{"formula": "AuCu3Zn4 intermetallic", "sg": "P4/mmm", "case": "In-on-Zn substitution, 1/16 substitution", "xc": "r2SCAN+SOC", "DOS near E_F (about ±0.4 eV) [states/eV per atom]": 0.235}
{"formula": "MgZr3Pt2PdIn2", "sg": "Cm", "xc": "EV93", "DOS near E_F (about ±0.4 eV) [states/eV per atom]": 0.530}
{"formula": "Ba3LaIn4 intermetallic", "sg": "P4/mmm", "xc": "MS1", "DOS near E_F (about ±0.4 eV) [states/eV per atom]": 0.730}
{"formula": "indium bismuth selenide InBi4Se7", "sg": "P-3m1", "case": "neutral missing Bi atom (site 2 of 2), 36-atom host supercell", "xc": "r2SCAN+SOC", "remark": "doubtful: the average over energy may be far from the value at the Fermi level itself, and can even change the other way", "DOS near E_F (about ±0.4 eV) [states/eV per atom]": 0.373}